Computed values

HSE06 run on Al8AsSb7 (P3m1) finished: computed maximum gap around the Fermi energy = 0.914 eV, computed highest occupied to lowest unoccupied eigenvalue gap = 0.914 eV
LDA run on In5GaP6 (P1), Si-for-P substitution (site 2 of 3), 1/18 substitution (remark: doubtful: it includes the strain energy of another functional's geometry) finished: substitution energy = 1.62 eV
LDA run on MgPb3S4 (C2/m), neutral Mg self-interstitial, 48-site supercell finished: computed highest occupied to lowest unoccupied eigenvalue gap = 0.000 eV
HSE06 run on SnGe2 (100) surface (C2/m), 9.0 Å thick hydrogen-passivated film finished: computed min. direct gap = 1.523 eV
r2SCAN run on Ca2Ag4ZnGa3 (C222), Ge-for-Ga substitution (4-fold site), 1/9 substitution finished: substitution energy = 0.23 eV
PBEsol run on Ba2HfOS3 (010) surface (Immm), thickness t = 12.4 Å finished: surface energy per unit area = 0.68 J m⁻²
BEEF-vdW run on ZrS2Br2, Sb substituting for S (site 1 of 2) in a sheet, 8.33% Sb (remark: doubtful) finished: VBM depth below vacuum = 5.76 eV
r2SCAN run on Hf3Zr2Ge3 (P63/mcm), Ga-for-Ge substitution, 1/12 substitution finished: density of states N(E) averaged over approximately EF ± 0.4 eV = 0.466 states/eV per atom
PBEsol run on La2Ni2In (100) surface (P4/mbm), thickness t = 11.3 Å finished: surface energy per unit area = 1.22 J m⁻²
HISS run on Ta5WCN5 (Pm), neutral missing N atom (site 1 of 5), 24-site supercell finished: density of states N(E) averaged over approximately EF ± 0.4 eV = 0.166 states/eV per atom
PBEsol run on CaGa3Al (100) surface (I4mm), thickness t = 8.6 Å finished: computed bandgap energy = 0.00 eV
MS1 run on Li2CaHfF8 (I-4), neutral missing F atom (next to 1 Li), 24-site supercell (remark: doubtful: differences from other cells or methods may come from unequal k-meshes, smearings or other settings) finished: maximum spin magnetic moment on a single atom = 0.295 μB
HSE06 run on YSc4In3N8 (P2/m), Lu-for-Sc substitution (site 2 of 2), 1/12 substitution finished: substitution energy = 0.37 eV
r2SCAN+D3(BJ) run on TaTe2H (R3m), Br substituting for Te (site 2 of 2), 1 in 32 finished: cell parameter a = 3.583 Å, unit-cell parameter c = 22.00 Å, ⟨dNN⟩ (dopant site, 6-fold coordination) = 2.752 Å, relative change in volume per atom = -0.218 %
LDA run on Sc6CoTe2 (P-62m), neutral Co self-interstitial, 27-site supercell finished: density of states N(E) averaged over approximately EF ± 0.4 eV = 0.918 states/eV per atom
PBEsol run on Fe6GaSi (P4/mmm), Li substituting for Ga, 1 in 4 finished: cell parameter a = 3.953 Å, unit-cell parameter c = 5.587 Å, ⟨dNN⟩ (dopant site, 8-fold coordination) = 2.418 Å, relative change in volume per atom = -0.501 %